Computed values

amorphous HfO2 with 6.7 OH per nm², Cl atom (bonded to W; accepting an H bond from O; one of 5 alike) of intact adsorbed WCl6, coverage 0.84 per nm² by HSE06 ΔSCF on r2SCAN+rVV10 geometries (remark: not checked against measurements; one small patch, and a learned potential made the glass; at best metastable, as a reacted form is lower; a bond of the surface opens) → chemical shift ΔE_b of the chlorine 2p3/2 binding energy relative to chlorine bonded to tungsten in WCl6 vapour -3.04 eV
clean, dimerized Si0.5Ge0.5(100) with p(2x2) dimer buckling, Cl atom (bonded to Al; one of 2 alike) of intact adsorbed AlCl3, at a coverage of 0.82/nm² by r2SCAN ΔSCF on r2SCAN+rVV10 geometries (remark: not checked against measurements; one random arrangement of the alloy) → chemical shift ΔE_b of the chlorine 2p3/2 binding energy relative to chlorine bonded to aluminum in AlCl3 vapour -2.52 eV, Cl 2p3/2 binding-energy shift excluding final-state relaxation, relative to Cl bound to Al in gaseous AlCl3 -0.91 eV, final-state relaxation contribution to the Cl 2p3/2 chemical shift from chlorine bonded to aluminum in the free AlCl3 molecule -1.61 eV
clean W(110), Cl atom (in AlCl2; bonded to Al, and to W of the surface) of the adsorbed product of the step AlCl3 → AlCl2* + Cl*, at a coverage of 0.88/nm² by PBEsol ΔSCF on r2SCAN+rVV10 geometries (remark: not checked against measurements; the product may have lower forms) → ΔBE(Cl 2p3/2) vs. Cl bonded to Al in AlCl3(g) (adsorbate-free surface work function Φ added) -2.91 eV
bare Ir(111), Cl atom (bonded to Ge, and to Ir of the surface; one of 3 alike) of intact adsorbed GeCl4, coverage 0.98 per nm² by PBEsol ΔSCF on r2SCAN+rVV10 geometries (remark: not checked against measurements; partly dissociated, with a bond stretched by over 18%; at best metastable, as a reacted form is lower) → ΔBE(Cl 2p3/2) vs. Cl bonded to Ge in GeCl4(g) (adsorbate-free surface work function Φ added) -2.93 eV
bare (-111) surface of monoclinic ZrO2, Cl atom (in Cl5W; bonded to W; Cl-W 2.31 Å) of reacted WCl6 (split into Cl5W (on O and Zr) and Cl (on Zr)), at a coverage of 0.75/nm² by HSE06 ΔSCF on r2SCAN+rVV10 geometries (remark: not checked against measurements; other products may be lower; less sure, as electrons probably drifted into a level that the hole pulls down) → chemical shift ΔE_b of the chlorine 2p3/2 binding energy relative to chlorine bonded to tungsten in WCl6 vapour -1.34 eV
pristine CoSi2(111) terminated by a complete Si–Co–Si triple layer, Cl atom (bonded to Si of the surface; one of 2 alike) of reacted PCl3 (split into P (on Co and Si), 2 × Cl (on Si) and Cl (on Co and Si)), at a coverage of 0.91/nm² by RPBE ΔSCF on r2SCAN+rVV10 geometries (remark: not checked against measurements; other products may be lower) → ΔBE(Cl 2p3/2) vs. Cl bonded to P in PCl3(g) (adsorbate-free surface work function Φ added) -2.86 eV
p(2×2) asymmetric-dimer reconstruction of clean Ge(100), Cl atom (bonded to Ge of the surface) of the adsorbed product of the step ZrCl4 → ZrCl3* + Cl*, at a coverage of 0.78/nm² by r2SCAN ΔSCF on r2SCAN+rVV10 geometries (remark: not checked against measurements; the product may have lower forms) → chemical shift ΔE_b of the chlorine 2p3/2 binding energy relative to chlorine bonded to zirconium in ZrCl4 vapour -2.94 eV, Cl 2p3/2 binding-energy shift excluding final-state relaxation, relative to Cl bound to Zr in gaseous ZrCl4 -0.99 eV, final-state relaxation contribution to the Cl 2p3/2 chemical shift from chlorine bonded to zirconium in the free ZrCl4 molecule -1.95 eV
Si(100)-(2×1), with one OH and one H on each dimer, and every OH on the same side of the row, Cl atom (in Cl3Ge; bonded to Ge; accepting an H bond from O; one of 3 alike) of reacted GeCl4 (split into Cl3Ge (on Si) and Cl (on Si)), coverage 0.85 per nm² by r2SCAN ΔSCF on r2SCAN+rVV10 geometries (remark: not checked against measurements; the surface is metastable, as it has a lower form; includes a rearrangement of the slab; other products may be lower) → chemical shift ΔE_b of the chlorine 2p3/2 binding energy relative to chlorine bonded to germanium in GeCl4 vapour -2.78 eV, Cl 2p3/2 binding-energy shift excluding final-state relaxation, relative to Cl bound to Ge in gaseous GeCl4 -1.04 eV, final-state relaxation contribution to the Cl 2p3/2 chemical shift from chlorine bonded to germanium in the free GeCl4 molecule -1.74 eV
pristine α-Al2O3(0001), Cl atom (in BCl2; bonded to B, and to Al of the surface) of the adsorbed product of the step BCl3 → BCl2* + Cl*, at a coverage of 0.73/nm² by PBEsol ΔSCF on r2SCAN+rVV10 geometries (remark: not checked against measurements; the product may have lower forms) → chemical shift ΔE_b of the chlorine 2p3/2 binding energy relative to chlorine bonded to boron in BCl3 vapour 0.06 eV
clean Pd(111), Cl atom (in ClSi; bonded to Si) of reacted Si2Cl6 (split into Cl3Si (on Pd), 2 × Cl (on Pd) and ClSi (on Pd)), at a coverage of 0.95/nm² by r2SCAN ΔSCF on r2SCAN+rVV10 geometries (remark: not checked against measurements; other products may be lower) → ΔBE(Cl 2p3/2) vs. Cl bonded to Si in Si2Cl6(g) (adsorbate-free surface work function Φ added) -2.10 eV, Cl 2p3/2 BE shift, initial-state part (adsorbate-free surface WF added, reference: Cl bonded to Si in gas-phase Si2Cl6) 0.22 eV, electronic relaxation part of the work-function-corrected chlorine 2p3/2 XPS shift vs. Cl attached to Si in Si2Cl6 vapour (Φ of the adsorbate-free surface added) -2.32 eV
clean (100) surface of TiN, Cl atom (bonded to W, and to Ti of the surface; Cl-W 2.56 Å, Cl-surface Ti 2.45 Å) of intact adsorbed WOCl4, at a coverage of 0.86/nm² by r2SCAN ΔSCF on r2SCAN+rVV10 geometries (remark: not checked against measurements) → ΔBE(Cl 2p3/2) vs. Cl bonded to W in WOCl4(g) (adsorbate-free surface work function Φ added) -4.49 eV, Cl 2p3/2 BE shift, initial-state part (adsorbate-free surface WF added, reference: Cl bonded to W in gas-phase WOCl4) -2.50 eV, electronic relaxation part of the work-function-corrected chlorine 2p3/2 XPS shift vs. Cl attached to W in WOCl4 vapour (Φ of the adsorbate-free surface added) -1.99 eV
clean rutile TiO2(110), Cl atom (in Cl3Si; bonded to Si, and to Ti of the surface; Cl-Si 2.11 Å, Cl-surface Ti 2.67 Å) of the adsorbed product of the step Si2Cl6 → SiCl3* + SiCl3* (SiCl3 = trichlorosilyl), at a coverage of 0.87/nm² by HSE06 ΔSCF on r2SCAN+rVV10 geometries (remark: not checked against measurements; the product may have lower forms) → chemical shift ΔE_b of the chlorine 2p3/2 binding energy relative to chlorine bonded to silicon in Si2Cl6 vapour -0.77 eV
amorphous Si3N4 with 4.3 F and 4.3 NH per nm², Cl atom (bonded to Zr; one of 4 alike) of intact adsorbed ZrCl4, coverage 0.86 per nm² by PBEsol ΔSCF on r2SCAN+rVV10 geometries (remark: not checked against measurements; one small patch, and a learned potential made the glass; the surface is metastable, as it has a lower form) → chemical shift ΔE_b of the chlorine 2p3/2 binding energy relative to chlorine bonded to zirconium in ZrCl4 vapour -2.14 eV
clean Rh(111), Cl atom (in Cl3W; bonded to W) of the adsorbed product of the step WCl4* → WCl3* + Cl* (earlier: WCl5 dissociates at its bond to Cl), at a coverage of 1.01/nm² by RPBE ΔSCF on r2SCAN+rVV10 geometries (remark: not checked against measurements; the product may have lower forms) → ΔBE(Cl 2p3/2) vs. Cl bonded to H in HCl(g) (adsorbate-free surface work function Φ added) -4.31 eV
clean Cu(111), Cl atom (in BCl2; bonded to B) of the adsorbed product of the step BCl3 → BCl2* + Cl*, at a coverage of 1.14/nm² by r2SCAN ΔSCF on r2SCAN+rVV10 geometries (remark: not checked against measurements; the product may have lower forms) → ΔBE(Cl 2p3/2) vs. Cl bonded to B in BCl3(g) (adsorbate-free surface work function Φ added) -3.03 eV, Cl 2p3/2 BE shift, initial-state part (adsorbate-free surface WF added, reference: Cl bonded to B in gas-phase BCl3) 0.09 eV, electronic relaxation part of the work-function-corrected chlorine 2p3/2 XPS shift vs. Cl attached to B in BCl3 vapour (Φ of the adsorbate-free surface added) -3.12 eV
clean (10-10) surface of GaN, Cl atom (in AlCl2; bonded to Al, and to Ga of the surface) of reacted AlCl3 (split into AlCl2 (on Ga and N) and Cl (on Ga)), at a coverage of 1.01/nm² by PBEsol ΔSCF on r2SCAN+rVV10 geometries (remark: not checked against measurements; other products may be lower) → chemical shift ΔE_b of the chlorine 2p3/2 binding energy relative to chlorine bonded to aluminum in AlCl3 vapour -1.83 eV
hydroxylated wurtzite ZnO(0001) (5.6 bridging OH/nm²), Cl atom (bonded to Zn of the surface; accepting an H bond from O) of reacted SiHCl3 (split into Cl2HSi (on O) and Cl (on Zn)), at a coverage of 0.92/nm² by HSE06 ΔSCF on r2SCAN+rVV10 geometries (remark: not checked against measurements; the slab has an unscreened polarization field; other products may be lower) → chemical shift ΔE_b of the chlorine 2p3/2 binding energy relative to chlorine bonded to silicon in SiHCl3 vapour -5.38 eV
a-SiO2 with 2.1 OSiMe3/nm² and 2.1 OH/nm², Cl atom (in BCl2; bonded to B; one of 2 alike) of reacted BCl3 (split into CH3BCl2 (with CH3 from the slab, with no bond to the surface) and Cl (on Si)), at a coverage of 0.69/nm² by r2SCAN ΔSCF on r2SCAN+rVV10 geometries (remark: not checked against measurements; one small patch, and a learned potential made the glass; the surface is metastable, as it has a lower form; other products may be lower) → chemical shift ΔE_b of the chlorine 2p3/2 binding energy relative to chlorine bonded to boron in BCl3 vapour -1.79 eV, Cl 2p3/2 binding-energy shift excluding final-state relaxation, relative to Cl bound to B in gaseous BCl3 -0.81 eV, final-state relaxation contribution to the Cl 2p3/2 chemical shift from chlorine bonded to boron in the free BCl3 molecule -0.98 eV
bare β-Ga2O3(010), Cl atom (in Cl3Ti; bonded to Ti, and to Ga of the surface; one of 2 alike) of the adsorbed product of the step TiCl4 → TiCl3* + Cl*, coverage 0.73 per nm² by HSE06 ΔSCF on r2SCAN+rVV10 geometries (remark: not checked against measurements; the surface is metastable, as it has a lower form; the product may have lower forms) → chemical shift ΔE_b of the chlorine 2p3/2 binding energy relative to chlorine bonded to titanium in TiCl4 vapour -0.84 eV
clean Ta(110), Cl atom (bonded to Hf, and to Ta of the surface; one of 2 alike) of intact adsorbed HfCl4, at a coverage of 0.81/nm² by RPBE ΔSCF on r2SCAN+rVV10 geometries (remark: not checked against measurements; partly dissociated, with a bond stretched by over 18%) → ΔBE(Cl 2p3/2) vs. Cl bonded to Hf in HfCl4(g) (adsorbate-free surface work function Φ added) -2.02 eV
bare GaAs(110), Cl atom (bonded to As of the surface) of reacted ClF3 (split into Cl (on As), F (on As) and 2 × F (on Ga)), coverage 0.74 per nm² by PBEsol ΔSCF on r2SCAN+rVV10 geometries (remark: not checked against measurements; other products may be lower) → chlorine 2p3/2 core-electron binding energy shift (ΔCEBE) from Cl bonded to 3 F in gaseous ClF3 -9.00 eV
clean Co(0001), Cl atom (bonded to 3 Co of the surface; one of 3 alike) of the adsorbed product of the step MoCl3* → MoCl2* + Cl* (earlier: MoCl5 dissociates at its bond to Cl, then the fragment gives Cl to the face), at a coverage of 1.19/nm² by RPBE ΔSCF on r2SCAN+rVV10 geometries (remark: not checked against measurements; the product may have lower forms) → ΔBE(Cl 2p3/2) vs. Cl bonded to H in HCl(g) (adsorbate-free surface work function Φ added) -4.00 eV
bare Al(111), Cl atom (in AlCl2; bonded to Al, and to Al of the surface) of the adsorbed product of the step AlCl3 → AlCl2* + Cl*, coverage 0.91 per nm² by PBEsol ΔSCF on r2SCAN+rVV10 geometries (remark: not checked against measurements; the product may have lower forms) → ΔBE(Cl 2p3/2) vs. Cl bonded to Al in AlCl3(g) (adsorbate-free surface work function Φ added) -3.19 eV
bare Ti(0001), Cl atom (bonded to 3 Ti of the surface) of the adsorbed product of the step WCl5 → WCl4* + Cl*, coverage 0.84 per nm² by PBEsol ΔSCF on r2SCAN+rVV10 geometries (remark: not checked against measurements; the product may have lower forms) → ΔBE(Cl 2p3/2) vs. Cl bonded to H in HCl(g) (adsorbate-free surface work function Φ added) -3.22 eV